First-principles data

Formula, Symmetry, Method, Crystallographic density D_x [g/cm³], ΔE vs. competing phases [meV/atom], E_coh [eV per atom]
RbGeCl3, R3m, r²SCAN+rVV10, 2.98, 36, 3.29